Calculated properties

r2SCAN meta-GGA run on heavily sulfur-doped 3C-SiC (F-43m) with 1.56% silicon-site substitution (7.6×10²⁰ cm⁻³), ordered doping, neutral -43m-symmetry centers, lattice parameters constrained to those of the undoped r2SCAN crystal (remark: the same calculation in HSE06 missed its lab check; another form is close in energy, and other methods may prefer it) finished: change from spin-orbit coupling in the optical effective mass (undoped host with as many electrons in rigid bands) = 0.0 %
HSE06//r2SCAN+rVV10 run on reconstructed α-cristobalite SiO2(101) with NH2, after adsorbing 2.5 HCl per nm², removal of one surface atom as H2O(g), periodic surface cell, 1.63 nm² in area (remark: not checked against measurements; an upper bound; the surface is metastable, as it has a lower form) finished: removal energy (at the easiest site found, with any ligands taken from the surface) = 2.70 eV
HSE06 hybrid DFT run on C (Fd-3m), Zn on C's site, charge -1, spin 1/2, about C3v symmetry, nucleus: Zn with 4 C at 1.78 to 1.85 Å, part of the defect, 1.85 Å from the atom with the most spin (remark: the isotropic part lacks core polarization) finished: isotropic ⁶⁷Zn hyperfine coupling a = -36.4 MHz, axial ⁶⁷Zn hyperfine coupling b (A∥ = a + 2b) = 27.9 MHz
HSE06 hybrid DFT run on V_O–H complex near the a-ZrO2/a-Al2O3 interface, depth in a-ZrO2 = 5.4 Å, relative to interface 1 (remark: one site in one model; the passivant doesn't stay bonded at the defect) finished: net spin moment (charge state +2) = 1 μB, length of the H atom's shortest bond, to O (charge state +2) = 0.985 Å, intrinsic atomic orbital (IAO) charge of the H atom (charge state +2) = 0.35 e, largest Hirshfeld spin of one atom, on Zr (charge state +2) = 0.32 μB
ωB97M-V/SMD//B3LYP-D4 run on the aqueous cleavage of the Si-O bond of Si(OH)2-O in the ring Si(OH)2O(SiH2O)2 (a cluster model of strained SiO2) by two HF, 3 further explicit waters, etchant at 1 mol/L, its parts already together, associative path (remark: this method missed its lab check; the change with temperature is unreliable) finished: Gibbs energy barrier at 80 °C (largest rise from the reactants or any minimum reached first) = 65.2 kJ/mol, log10 of the Eyring rate per bond in s⁻¹ (80 °C, 1 mol/L of preassociated etchant) = 3.2
B3LYP-D4/C-PCM run on Si-N bond breaking in silicon nitride (modeled by the cluster Si(NHSiH3)(NH2)2-NHSiH3) by an aqueous etchant of HF plus HCl, 3 extra explicit H2O, [preassociated etchant] = 1 M, associative mechanism (remark: this method missed its lab check; probably overstates the barrier, as another protonated group would leave first; ωB97M-V's Si-N barriers are far below those from measured etch rates) finished: Gibbs energy rise at 25 °C (between the two points that set ωB97M-V's barrier) = 57.8 kJ/mol
r2SCAN+rVV10 run on bare Pt(111), N atom (in FN; bonded to F, and to Pt of the surface) of reacted NF3 (split into FN (on Pt) and 2 × F (on Pt)), coverage 0.94 per nm² (remark: other products may be lower) finished: bond length N-F = 1.35 Å, bond length N-Pt (to the surface) = 1.82 Å, height above the adsorbate-free surface's top heavy atom = 2.0 Å
harmonic transition-state theory on optB88-vdW//rev-vdW-DF2 run on the reaction Co(tmeda)Cl2* → Co(CH3N(CH2)CH2CH2N(CH3)CH3)Cl2* + H* on Co/Si-terminated CoSi(100) precovered with 3.8 I per nm², 1.56 nm² cell, tmeda: tetramethylethylenediamine (remark: the same calculation in rev-vdW-DF2 missed its lab check on clean surfaces' barriers; the search may have missed a lower arrangement of the layer; may be too fast, as any rise to the separated fragments isn't counted) finished: log10 of the forward rate constant in s⁻¹ (200 °C) = -2.7, log10 of the forward rate constant in s⁻¹ (300 °C) = -0.1, log10 of the forward rate constant in s⁻¹ (400 °C) = 1.7
r2SCAN+rVV10+SOC run on single nitrogen atom adsorbed on a suspended MoSi2N4 monolayer (remark: such values missed their lab check) finished: transition level above valence band (+1/0) = -0.18 eV, transition level below conduction band (+1/0) = 2.09 eV, transition level relative to the vacuum level (+1/0) = -5.66 eV, transition level above valence band (0/-1) = 0.85 eV, transition level below conduction band (0/-1) = 1.06 eV, transition level relative to the vacuum level (0/-1) = -4.63 eV
r2SCAN+rVV10//rev-vdW-DF2 run on SiCl4 adsorbed on Ni/Si-terminated NiSi(111) precovered with 7.8 Ni per nm², 1.16 nm² cell (remark: the same calculation in rev-vdW-DF2 missed its lab check on clean surfaces; it binds differently on the clean surface) finished: change in adsorption energy from the clean surface (positive if weaker) = -0.68 eV
r2SCAN+rVV10 run on H_fcc/Ru(0001) at θ_H = 1, surface Ru atom (bonded to 3 H and 9 Ru, and to Si of the adsorbate; 0.2 Å above the adsorbate-free surface's top heavy atom; one of 2 alike) beside intact adsorbed SiH3, adsorbed at an areal density of 0.99/nm² (remark: a bond of the surface opens) finished: shortest bond length Ru-H = 1.67 Å, longest bond length Ru-H = 1.87 Å, shortest bond length Ru-Ru = 2.69 Å, longest bond length Ru-Ru = 2.78 Å, bond length Ru-Si (to the adsorbate) = 2.42 Å
rev-vdW-DF2 run on 4-atom antimony cluster on the bare (0001) face of β-Si3N4, without surface reaction (remark: the same calculation in r2SCAN+rVV10 missed its lab check; the surface is metastable, as it has a lower form; the flat form isn't level) finished: energy of the heaped or upright form less the flat-lying form = -1.75 eV
ωB97X-D3(BJ) run on homogeneous gas reaction Si(OCH3)4 + NH2 → Si(OCH2)(OCH3)3 + NH3 (abstraction route) finished: C-H distance (reacting bond in the first reactant) = 1.10 Å, C-H Mayer bond order (reacting bond in the first reactant) = 0.97, Hirshfeld charge on the C at the reaction site in the first reactant = -0.02 e
r2SCAN meta-GGA run on amorphous In-Ga oxide (In:Ga = 1:2), O atom (bonded to 1 In and 3 Ga; 3.80 Å from the defect) at an O vacancy holding two H (charge 0; as two H on metals; the missing O was bonded to 2 Ga; nearest metals Ga at 1.7 Å, Ga at 1.9 Å, Ga at 2.6 Å, In at 3.4 Å and In at 3.5 Å) (remark: such values missed their lab check; a learned potential made the glass; includes a lasting rearrangement of the glass) finished: quadrupole coupling C_Q of ¹⁷O = -1.85 MHz, field-gradient asymmetry η = 0.30
r2SCAN+rVV10 run on HfF4(-111) surface, ligand transfer F* + Si(CH3)4 → CH3* + SiF(CH3)3, which hands CH3 to a top Hf atom (originally bonded to 6 F), periodic surface cell, 1.78 nm² in area finished: zero-point correction to the activation barrier (from the adsorbed state) = -0.03 eV, zero-point correction to the transition-state energy (relative to the separated reactants) = 0.00 eV, zero-point correction to the adsorption energy before reaction = 0.03 eV, zero-point correction to the reaction energy (from the separated reactants to the separated products) = -0.05 eV
r2SCAN on r2SCAN+rVV10 geometries run on ZrO2(-111) (monoclinic, clean surface), O atom (bonded to H and O; donating an H bond to O) of intact adsorbed H2O2, adsorbed at an areal density of 0.75/nm² (remark: at best metastable, as a reacted form is lower) finished: Bader charge of O (ground state) = -0.63 e
TASK run on H interstitial near the interface of pseudomorphic In0.5Ga0.5As with InP(001), 3.1 Å from interface 1 on the In0.5Ga0.5As side, binds 1 As when charged +1 and 1 Ga when charged -1 (remark: one site in one model; the same calculation in HSE06 missed its lab check) finished: transition level above valence band of In0.5Ga0.5As (+1/-1) = 0.67 eV
r2SCAN+rVV10 run on antipolar orthorhombic (Pbca) Hf0.5Zr0.5O2 with Lu on 6.25% of the cation sites and compensating vacancies on 1.56% of the O sites, clamped to the polar phase's (111) plane at 0% biaxial strain, in its own lowest orientation, one quasi-random Hf15Zr15Lu2O63 cell (remark: not checked against measurements) finished: shortest edge of the pseudocubic cell = 5.028 Å, middle edge of the pseudocubic cell = 5.093 Å, longest edge of the pseudocubic cell = 5.246 Å
DFT-LDA run on polar orthorhombic (Pca21) HfO2 with N on 3.12% of the anion sites and compensating vacancies on 1.56% of the O sites, (111) film at +2% biaxial strain, Hf32O61N2 cell, uniform polarization reversal with oxygen crossing the cation planes, through Pbcm (remark: the same calculation in r2SCAN+rVV10 missed its lab check; real films switch at far lower fields) finished: intrinsic coercive field from the path's steepest slope (forward) = 23.7 MV/cm, intrinsic coercive field from the path's steepest slope (backward) = 19.6 MV/cm
PBE0-D3(BJ)//ωB97X-D3(BJ) run on gas-phase dissociative electron attachment e⁻ + Fe(acac)3 → Fe(acac)2⁻ + acac, acac: acetylacetonato (remark: not checked against measurements) finished: thermochemical threshold energy at 0 K = 1.92 eV
HSE06 hybrid DFT run on SiO2 on pseudomorphic Si0.5Ge0.5(001) with the in-plane lattice constant of Si, Si dangling bond (backed by two Si and one Ge, a centre of the Pb family) near the interface, 0.9 Å into the Si0.5Ge0.5 from interface 1, total charge 0, reaction: Si• + H2O → Si-OH + H (remark: one path at one site in one model; the bonds that change differ from those named; the released atom ends up bonded, not free; may include a change elsewhere in the stack; not checked against measurements) finished: reverse barrier = 1.15 eV
HSE06 at r2SCAN's lattice run on indium phosphide, Be substitutional on In paired with a Mg substitutional on In, defect charge 0, Cs point symmetry (remark: the defect has a further local mode, which wasn't calculated; further local modes may be missing) finished: mean distance from Be to 4 P neighbours (for the defect's Be, 64-site cell, one k-point) = 2.205 Å, mean distance from Mg to 3 P neighbours (for the defect's Mg, 64-site cell, one k-point) = 2.480 Å
r2SCAN+rVV10//rev-vdW-DF2 run on sublimation Ga2(C7H17N2O)2(Me)4(s) → Ga2(C7H17N2O)2(Me)4(g) (C7H17N2O has SMILES CN(C)CC([O-])CN(C)C), molecular crystal, space group P-1, 1 formula unit per primitive cell, hypothetical, built from the In analogue's crystal structure with In swapped out, one ordered configuration of a disordered crystal (remark: the same calculation in rev-vdW-DF2 missed its lab check on differences between like compounds) finished: sublimation enthalpy at 298 K = 146.3 kJ/mol
G0W0@ωB97X-D3(BJ)//ωB97X-D3(BJ) run on gaseous BH2(NH3), name: amminedihydridoboron (remark: not checked against measurements) finished: binding energy of occupied level 7 (counted from the highest, with levels of like energy grouped) = 17.7 eV, binding energy of occupied level 8 (counted from the highest, with levels of like energy grouped) = 19.1 eV, binding energy of occupied level 9 (counted from the highest, with levels of like energy grouped) = 30.4 eV
HSE06 on r2SCAN geometries run on Cl-covered monoclinic HfO2(-111) with 2.3 terminal (on-top) and 6.9 bridging Cl per nm², recoil ejection of HfCl from the surface, outward normal recoil direction for the entire HfCl unit, held by 5 Hf-O and 1 Hf-Cl bonds to the surface, Hf 2.30 Å below the uppermost atom, 1.31 nm² slab at 0 K (remark: not checked against measurements) finished: frozen-atom removal energy (to take neutral HfCl far away with every atom frozen) = 19.48 eV
ωB97M-V/C-PCM//B3LYP-D4 run on oxidation of the Ge-Sn bond in the GeSn cluster model Ge(OH)3-SnH3 by aqueous peracetic acid, 1 M etchant, +3 explicit H2O, multi-step oxidation (remark: this method missed its lab check; a structure keeps a stray imaginary mode) finished: Gibbs energy of the first transition state relative to the separated reactants (Ge-O forms, 25 °C) = 82.1 kJ/mol
r2SCAN-D4/SMD//B3LYP-D4 run on breaking of the Si-O bond in a cluster model of SiO2, Si(OH)2F-OSi(OH)3, on reaction with H3PO4 in the aqueous phase, extra explicit waters: 3, etchant: 1 M, mechanism: associative (remark: this method missed its lab check) finished: Gibbs energy barrier at 25 °C (largest rise from the reactants or any minimum reached first) = 54.2 kJ/mol, log10 of the Eyring rate per bond in s⁻¹ (25 °C, 1 mol/L of etchant) = 3.3
LAK ΔSCF on r2SCAN geometries run on amorphous InGaZnO_x (In/Ga/Zn molar ratio 10/1/1), In atom (with a share of the trapped electrons; neighbours O at 2.17, 2.17, 2.21 and 2.22 Å; nearest metal In at 2.96 Å; 1.8 Å from the defect) at an O vacancy holding one H (charge -1; as H on metal; the missing O was bonded to 3 In; nearest metals In at 1.8 Å, In at 2.2 Å, In at 2.2 Å, In at 2.9 Å and In at 3.6 Å) (remark: not checked against measurements; a learned potential made the glass; it may ionize in a larger cell; metals trap two of the electrons, and in HSE06 such forms are almost never as stable as charge +1; without the cell's charged background, about 0.2 eV higher per unit of positive charge) finished: core-level In 3d binding-energy shift (relative to its element's mean in the defect-free film) = -0.83 eV
TASK run on As vacancy with added H near the interface of Al2O3 on cation-terminated In0.5Ga0.5As(001), 7.9 Å beneath interface 1 in In0.5Ga0.5As, upper cation-terminated (001) In0.5Ga0.5As–Al2O3 interface (remark: one site in one model; a metastable level in HSE06; the same calculation in HSE06 missed its lab check) finished: transition level above valence band of In0.5Ga0.5As (+2/+1) = 0.19 eV
rev-vdW-DF2 run on CCHCHCC(a) → CCHCHC(a) + C(a) on the iridium (100) surface (remark: not checked against measurements) finished: reaction energy (each species adsorbed separately) = -0.43 eV
r2SCAN on HSE06 geometries run on zinc oxide, Mn substitutional on Zn, charge 0, spin 5/2, about C3v symmetry, nucleus: Zn with 4 O at 1.97 to 1.98 Å, 3.22 Å from the atom with the most spin, mean of 3 alike finished: quadrupole coupling eQVzz/h of ⁶⁷Zn = 2.20 MHz, net spin on the atom (in its Voronoi cell) = 0.004 electrons
LDA on r2SCAN+rVV10 geometries run on a shorted capacitor of wurtzite Al0.86Sc0.14N (0001) between V-ended VN(111) electrodes, 8 cation planes thick, ordered alloy with zigzag chains of the rarer cation, rock-salt VN strained to fit the film, abrupt single-domain model (remark: not checked against measurements) finished: out-of-plane electric field in the film (negative if it opposes the polarization) = 4.7 MV/cm